First-principles data

Q: What does r2SCAN give for monoclinic Mg₂GeSiO₆ (Cc) (+1.2% [001] uniaxial strain)?
A: The longest distance from Mg to its first shell of neighbours is 2.470 Å and the mean transverse strain is -0.196 %.

Task: estimate the HSE06 result for Mg4Sn3S7 (Imm2) (at 2 GPa).
Answer: longest distance from Mg to its first shell of neighbours 2.751 Å and change in volume -3.023 %